We ran RPBE//rev-vdW-DF2 on the Cl adatom on Si-terminated C54-TiSi$_{2}$(111) with 8.8 preadsorbed Si atoms per nm² (1.36 nm² cell) (remark: the same calculation in rev-vdW-DF2 missed its lab check on clean surfaces) and found that its adsorption energy E$_{ads}$ (negative = bound) is -2.92 eV and its shift in adsorption energy vs. the clean surface (positive if weaker) is -0.06 eV.
We ran r2SCAN+rVV10 on 1,3-dimethylimidazol-2-ylidene adsorbed on Si(100)-(2×1), with one Cl on each dimer atom (coverage 0.85 per nm², intact) (remark: not checked against measurements; a bond of the surface opens) and found that its adsorption energy (negative if bound) is -1.05 eV.
When AlCpCl2 adsorbed on Al/Rh-terminated RhAl(110) is calculated with optB88-vdW//rev-vdW-DF2 (remark: the same calculation in rev-vdW-DF2 missed its lab check), the adsorption energy E$_{ads}$ (negative = bound) is -2.53 eV and the formation energy referenced to solid Al and gas-phase CH$_{4}$, HCl and H$_{2}$ is 0.89 eV.
We ran ωB97M-V//r2SCAN+rVV10 on HfCl4 adsorbed on amorphous SiO2 with 4.1 OH per nm² (coverage 0.69 per nm², intact) (remark: the same calculation in r2SCAN+rVV10 missed its lab check; distant slab atoms move, so it may depend on the cell's size; one small patch, and a learned potential made the glass; the surface is metastable, as it has a lower form) and found that its adsorption energy (negative if bound) is -1.44 eV.
When SiBr$_{4}$ on an amorphous HfO$_{2}$ film surface with [OH] = 6.7 nm⁻² (coverage 0.84 per nm², intact) is calculated with r2SCAN+rVV10 (remark: not checked against measurements; one small patch, and a learned potential made the glass; at best metastable, as a reacted form is lower in r2SCAN+rVV10), the adsorption energy (negative if bound) is -1.60 eV.
We ran r2SCAN+rVV10 on GaMe3 adsorbed on fluorinated bixbyite In2O3(111), with 10.1 F per nm² (coverage 0.56 per nm², intact) (remark: not checked against measurements; one of several forms of this termination; at best metastable, as a reacted form is lower in r2SCAN+rVV10; a bond of the surface opens) and found that its adsorption energy (negative if bound) is -1.16 eV.
We ran rev-vdW-DF2 on H$_{2}$ on NH-terminated TiN(111), with 1 ML NH in the next-layer N sites (coverage 1.08 per nm², intact) (remark: not checked against measurements; an idealized termination) and found that its adsorption energy (negative if bound) is -0.06 eV.
We ran r2SCAN+rVV10 on the CF$_{2}$/NiSi(010) adsorption system, bare substrate, Pnma axes with b < a and b < c (coverage 0.89 per nm², intact) (remark: not checked against measurements; the thin slab distorts; the surface is metastable, as it has a lower form; at best metastable, as a reacted form is lower in r2SCAN+rVV10; a bond of the surface opens) and found that its adsorption energy (negative if bound) is -2.78 eV.
We ran optB88-vdW//rev-vdW-DF2 on Ir(acac)3 adsorbed on Ir(111) precovered with 3.7 NH per nm² (1.61 nm² cell, acac: acetylacetonate) (remark: the same calculation in rev-vdW-DF2 missed its lab check on clean surfaces; the search may have missed a lower arrangement of the layer) and found that its adsorption energy E$_{ads}$ (negative = bound) is -1.48 eV.
We ran rev-vdW-DF2//r2SCAN+rVV10 on MgCp2 adsorbed on bare monoclinic ZrO2(-111) (coverage 0.75 per nm², intact) (remark: not checked against measurements; partly dissociated, with a bond stretched by over 18%) and found that its adsorption energy (negative if bound) is -1.80 eV.
We ran rev-vdW-DF2//r2SCAN+rVV10 on tricarbonyl(1,3-cyclohexadiene)ruthenium adsorbed on hydroxylated anatase TiO2(001), with 4.7 terminal OH per nm² (coverage 0.78 per nm², intact) (remark: not checked against measurements; the real surface's reconstruction is left out) and found that its adsorption energy (negative if bound) is -0.64 eV.
We ran ωB97M-V//r2SCAN+rVV10 on EtSH adsorbed on hydroxylated hexagonal La2O3(0001), with 10.0 OH per nm² (coverage 0.83 per nm², intact) (remark: not checked against measurements; one of several forms of this termination; the surface is metastable, as it has a lower form; at best metastable, as a reacted form is lower in r2SCAN+rVV10) and found that its adsorption energy (negative if bound) is -0.58 eV.
We ran r2SCAN+rVV10//rev-vdW-DF2 on Al(CH3)3 adsorbed on Al/Ni-terminated NiAl(110) (remark: the same calculation in rev-vdW-DF2 missed its lab check) and found that its adsorption energy E$_{ads}$ (negative = bound) is -1.08 eV and its reaction energy of formation from solid aluminum, gaseous CH$_{4}$ and gaseous H$_{2}$ is 1.09 eV.
When ZrCl$_{4}$ on fluorinated β-Ga$_{2}$O$_{3}$(010) (2.9 terminal F and 8.7 bridging F per nm²) (coverage 0.73 per nm², intact) is calculated with RPBE-D3//r2SCAN+rVV10 (remark: not checked against measurements; the surface is metastable, as it has a lower form; a bond of the surface opens), the adsorption energy (negative if bound) is -0.91 eV.
We ran optB88-vdW//rev-vdW-DF2 on CH3Cl adsorbed on Ru/Si-terminated CsCl-type RuSi(110) (remark: the same calculation in rev-vdW-DF2 missed its lab check) and found that its adsorption energy E$_{ads}$ (negative = bound) is -0.49 eV and its formation energy (gas-phase references: CH$_{4}$, HCl, H$_{2}$) is 0.33 eV.
When CH$_{3}$OH adsorbed on ethylbenzene-precovered Mo(110) (1.7 PhEt/nm²) (1.75 nm² cell, PhEt: ethylbenzene) is calculated with RPBE//rev-vdW-DF2 (remark: the same calculation in rev-vdW-DF2 missed its lab check on clean surfaces; the search may have missed a lower arrangement of the layer), the adsorption energy E$_{ads}$ (negative = bound) is 0.15 eV.
When SiCl$_{4}$ on C-type (bixbyite) Y$_{2}$O$_{3}$(111) after fluorination to 9.3 F per square nanometre (coverage 0.52 per nm², intact) is calculated with HSE06-D3//r2SCAN+rVV10 (remark: not checked against measurements; partly dissociated, with a bond stretched by over 18%; one of several forms of this termination), the adsorption energy (negative if bound) is -2.06 eV.
We ran rev-vdW-DF2 on trisilylamine adsorbed on bare Cu(111) (coverage 1.14 per nm², intact) (remark: the same calculation in r2SCAN+rVV10 missed its lab check) and found that its adsorption energy (negative if bound) is -0.73 eV.
When Ta(NtBu)(NEt2)3 adsorbed on β-Si3N4(0001) with 6.0 NH2 and 6.0 NH per nm² (coverage 0.67 per nm², intact) is calculated with HSE06-D3//r2SCAN+rVV10 (remark: not checked against measurements), the adsorption energy (negative if bound) is -1.05 eV.
When benzene adsorbed on amorphous Al2O3 with 7.2 OH per nm² (coverage 0.90 per nm², intact) is calculated with r2SCAN+rVV10 (remark: not checked against measurements; one small patch, and a learned potential made the glass; the surface is metastable, as it has a lower form), the adsorption energy (negative if bound) is -0.68 eV.
When aniline adsorbed on bare Ru(0001) (coverage 0.99 per nm², intact) is calculated with rev-vdW-DF2 (remark: the same calculation in r2SCAN+rVV10 missed its lab check), the adsorption energy (negative if bound) is -3.10 eV.
When Si$_{2}$H$_{6}$ at the OH-terminated 4H-SiC(0001) surface, one OH per topmost Si (coverage 1.02 per nm², intact) is calculated with ωB97M-V//r2SCAN+rVV10 (remark: not checked against measurements; an idealized termination), the adsorption energy (negative if bound) is -0.33 eV.
We ran rev-vdW-DF2 on CF$_{3}$COOH adsorbed on the clean β-Mo$_{2}$N(001) surface (coverage 0.69 per nm², intact) (remark: the same calculation in r2SCAN+rVV10 missed its lab check; the surface is metastable, as it has a lower form) and found that its adsorption energy (negative if bound) is -2.17 eV.
When HCl adsorbed on Al-terminated γ-TiAl(110) is calculated with RPBE//rev-vdW-DF2 (remark: the same calculation in rev-vdW-DF2 missed its lab check), the adsorption energy E$_{ads}$ (negative = bound) is -0.03 eV.